## copper (Cu) (#225), (111) cleavage through a layer of substitutional W on Cu sites, 4.52 W atoms/nm² (1 per 4 primitive surface cells), charge-neutral supercell, cleaved between atomic layers 2.06 Å apart
RPBE on rescaled r2SCAN geometries results
remark: the same calculation in r2SCAN missed its lab check
change in relaxed ideal work of fracture per W atom (energy at the new surface minus that in the bulk, negative if embrittling): 0.53 eV
relative change in relaxed work of separation with respect to the pure crystal: 16.2 %